Calculated properties

bare monoclinic HfO2(-111), surface Hf atom (bonded to 5 O, and to 2 F of the adsorbate; 0.8 Å below the adsorbate-free surface's top heavy atom) beside reacted WF6 (split into F5W (on Hf and O) and F (on Hf)), coverage 0.76 per nm²
functional: r2SCAN on r2SCAN+rVV10 geometries
remark: other products may be lower
net Bader charge of the hafnium atom in the ground state: 2.71 e
q_Bader(Hf) with the core hole (hole charge included): 2.86 e